Simulation summary

## splitting of adsorbed SiHBr2 into adsorbed SiBr2 and one hydrogen adatom on the silicon-terminated (10-11) plane of hexagonal MoSi2
harmonic transition-state theory on RPBE//rev-vdW-DF2 results
remark: the surface itself rearranges; no saddle, as the path falls straight to the products
log10 of the forward rate constant in s⁻¹ at 200 °C: 13.0
log10 of the forward rate constant in s⁻¹ at 300 °C: 13.1
log10 of the forward rate constant in s⁻¹ at 400 °C: 13.1